Calculated properties

hexagonal B1 Ga1 V2 [P63/mmc, no. 194] / PBEsol / ρ: 6.23 g/cm3 / energy above the lowest-energy combination of other phases: 188 meV per atom / density of states at the Fermi energy: 0.32 per eV per atom
orthorhombic Hf1 Sn1 Te3 [Fddd, no. 70] / r²SCAN / ρ: 6.63 g/cm3 / energy above the lowest-energy combination of other phases: 38 meV per atom / atomisation energy per atom: 3.95 eV/atom
YB [R-3m] / r2SCAN+rVV10 / ρ: 4.85 g/cm3 / energy above the lowest-energy combination of other phases: 60 meV per atom / atomisation energy per atom: 5.75 eV/atom
Tb2MgCu6Al9 [P6/mmm] / PBEsol / ρ: 5.60 g/cm3 / density of states at the Fermi energy: 0.22 per eV per atom
hexagonal scandium monoxide [P-6m2, no. 187] / r²SCAN / ρ: 4.46 g/cm3 / atomisation energy per atom: 6.40 eV/atom
trigonal Al1 Co2 Fe3 [P-3m1, no. 164] / r²SCAN / ρ: 7.48 g/cm3 / energy above the lowest-energy combination of other phases: 25 meV per atom / atomisation energy per atom: 4.75 eV/atom / density of states at the Fermi energy: 0.38 per eV per atom
orthorhombic Al4 Be2 Co1 [Cmcm, no. 63] / r²SCAN / ρ: 3.44 g/cm3 / energy above the lowest-energy combination of other phases: 98 meV per atom / atomisation energy per atom: 3.97 eV/atom / density of states at the Fermi energy: 0.18 per eV per atom
orthorhombic Mo1 Os4 W3 [Pmm2, no. 25] / r²SCAN / ρ: 19.57 g/cm3 / energy above the lowest-energy combination of other phases: 148 meV per atom / atomisation energy per atom: 7.64 eV/atom / density of states at the Fermi energy: 0.97 per eV per atom
orthorhombic B4 Mn1 Na1 [Pbam, no. 55] / r²SCAN / ρ: 3.61 g/cm3 / atomisation energy per atom: 4.91 eV/atom / density of states at the Fermi energy: 0.117 per eV per atom
beta-vanadium oxyphosphate [Pnma, no. 62] / r2SCAN+U / ρ: 3.23 g/cm3 / energy above the lowest-energy combination of other phases: -64 meV per atom
trigonal Ga2 In1 Se4 [P-3m1, no. 164] / r2SCAN+rVV10 / ρ: 5.33 g/cm3 / energy above the lowest-energy combination of other phases: 30 meV per atom / atomisation energy per atom: 3.43 eV/atom
tetragonal Ba1 Ca1 F6 La2 O2 [P4mm, no. 99] / r²SCAN / ρ: 5.10 g/cm3 / energy above the lowest-energy combination of other phases: 30 meV per atom / atomisation energy per atom: 6.07 eV/atom
rhombohedral Cd3 Ge1 Hg3 Sb3 Se12 Tl1 [R3, no. 146] / r2SCAN+rVV10 / ρ: 6.11 g/cm3 / energy above the lowest-energy combination of other phases: 30 meV per atom / atomisation energy per atom: 2.70 eV/atom
trigonal O6 Sb1 Ti1 Y1 [P312, no. 149] / r²SCAN / ρ: 5.23 g/cm3 / energy above the lowest-energy combination of other phases: 20 meV per atom / atomisation energy per atom: 6.00 eV/atom
trigonal Co4 O9 Rh2 [P-3c1, no. 165] / r²SCAN / ρ: 7.10 g/cm3 / energy above the lowest-energy combination of other phases: 45 meV per atom / atomisation energy per atom: 4.85 eV/atom
monoclinic Ag2 O3 Pd1 [Cm, no. 8] / r²SCAN / ρ: 7.66 g/cm3 / energy above the lowest-energy combination of other phases: 28 meV per atom / atomisation energy per atom: 3.36 eV/atom
SrCu10O6 [C2] / r2SCAN+U / ρ: 5.72 g/cm3 / energy above the lowest-energy combination of other phases: 24 meV per atom
T2 phase W5SiB2 / r²SCAN / ρ: 15.96 g/cm3 / energy above the lowest-energy combination of other phases: -13 meV per atom / atomisation energy per atom: 7.38 eV/atom / density of states at the Fermi energy: 0.48 per eV per atom
orthorhombic B4 Os1 Re1 [Amm2, no. 38] / r²SCAN / ρ: 12.88 g/cm3 / energy above the lowest-energy combination of other phases: -32 meV per atom / atomisation energy per atom: 7.06 eV/atom / density of states at the Fermi energy: 0.15 per eV per atom
monoclinic Al4 Be1 Sb4 Te4 Zn3 [Pm, no. 6] / r2SCAN+rVV10 / ρ: 4.87 g/cm3 / energy above the lowest-energy combination of other phases: 15 meV per atom / atomisation energy per atom: 3.18 eV/atom
orthorhombic In3 S3 Tl1 [Pnnm, no. 58] / r2SCAN+rVV10 / ρ: 5.97 g/cm3 / energy above the lowest-energy combination of other phases: -18 meV per atom / atomisation energy per atom: 3.42 eV/atom
orthorhombic Ac2 Bi1 O2 [Cmcm, no. 63] / r2SCAN+rVV10 / ρ: 8.97 g/cm3 / atomisation energy per atom: 6.08 eV/atom / density of states at the Fermi energy: 0.039 per eV per atom
orthorhombic Ba7 Ca2 Mn5 O20 [Amm2, no. 38] / r2SCAN+U / ρ: 5.40 g/cm3 / energy above the lowest-energy combination of other phases: -8 meV per atom
LaBiO4 [C2/c] / r2SCAN+rVV10 / ρ: 7.93 g/cm3 / energy above the lowest-energy combination of other phases: 40 meV per atom / atomisation energy per atom: 5.22 eV/atom